{"compound": "a shorted capacitor of tetragonal (P4mm) PbTiO3 (001) between Cr(001) electrodes", "system": "16 cation planes thick, ending in TiO2 below and PbO above, bcc Cr strained to fit the film, abrupt single-domain model, polarized away from the top interface, at the interface that the polarization points toward", "method": "r2SCAN+rVV10", "remark": "not checked against measurements", "O(film)–Cr(electrode) contacts per unit interface area [per nm²]": 13.3, "d_min(O_film–Cr_electrode) [Å]": 1.94, "average contact length d_avg from oxygen in the film to chromium in the electrode [Å]": 1.94, "Ti(film)–Cr(electrode) contacts per unit interface area [per nm²]": 33.2, "d_min(Ti_film–Cr_electrode) [Å]": 2.62, "average contact length d_avg from titanium in the film to chromium in the electrode [Å]": 2.72}